DFT results

Within r2SCAN meta-GGA, the (10-14) surface of Ti4SiN3 (R-3m) is found to have an electron work function of 3.22 eV. Ba3MgCd5As6 (I-4m2) was studied in HSEsol, where its total magnetic moment per atom equals 0.00 μB per atom. ordered In0.2Al0.8N (I-4m2) was studied in r2SCAN meta-GGA, where its ρ equals 4.29 g/cm³, its energy relative to competing phases equals 65 meV per atom and its cohesive energy equals 5.33 eV atom⁻¹. Within r2SCAN meta-GGA, Mg15Ti2O14NF4 (P-3m1) is found to have a spectral width of the transparent region above the lowest plasmon frequency of 0.23 eV, a width of the hyperbolic energy window of 0.83 eV, a chroma √(a*² + b*²) of 10, a CIE L* of 34, a CIE a* of 7 and a b* value of 8. MgSi8C8 (P-3m1) (temperature: 300) was studied in Boltzmann equation in PET-MAD, on a structure that the potential relaxed and DFT didn't, where its orientationally averaged κph at T = 300 K from the BTE with MLIP force constants equals 110.33 W/m·K, its MLIP-BTE lattice thermal conductivity κL in the best-conducting direction at 300 K equals 137.97 W/m·K, its phonon thermal conductivity κph in the direction where it is lowest, from the Boltzmann equation with an ML potential at 300 K equals 55.06 W/m·K, its κL,max/κL,min at 300 K (MLIP, BTE) equals 2.51, its directionally averaged lattice thermal conductivity κL of the isotopically pure crystal at 300 K from the phonon BTE with an ML potential equals 126.40 W/m·K and its average phonon broadening relative to mode frequency at 300 K from the BTE with a machine-learning force field equals 0.25 %. Within r2SCAN meta-GGA, Sc2InP (P63/mmc) is found to have an atomic volume of 22.1 Å3/atom. HgGa2Si2Se2 (R-3m) was studied in r2SCAN+rVV10, where its bulk modulus B0 equals 33 GPa. Within r2SCAN, from the optical spectrum, La4NiTe4 (P-43m) is found to have an intraband plasma energy ħω_p of 3.82 eV. YNbCo2Sb2 (P-4m2) (temperature: 300) was studied in Boltzmann equation in r2SCAN, where its r2SCAN direction-averaged lattice thermal conductivity κL at 300 K equals 11.3 W/m·K, its κ_lat along the lowest-conductivity axis (T = 300 K, BTE, r²SCAN) equals 10.35 W/m·K, its κL,max/κL,min at 300 K (r2SCAN, BTE) equals 1.13, its r2SCAN Boltzmann-equation mean phonon linewidth relative to frequency at 300 K equals 0.73 % and its fraction of the phonon thermal conductivity carried by interband tunneling at 300 K (r2SCAN BTE) equals 1.38 %. Mg4BeSi10O25 (P2/c) was studied in r2SCAN meta-GGA (remark: without LO-TO splitting), where its maximum zone-center phonon frequency (no LO-TO splitting) equals 1184 1/cm. Within HSE06 hybrid DFT, PbGeO3 (lead metagermanate) (R-3) is found to have a calculated bandgap energy of 3.86 eV. In the lab, PbGeO3 (phase not stated) shows an optical gap of 3.94 eV (powder, nanostructure, flower-like microstructures of nanorods 100-300 nm wide, optical absorption edge). InSI (indium sulfide iodide) (R3m) was studied in TASK, where its TASK-calculated energy separation between the lowest direct gap and the fundamental gap equals 0.41 eV.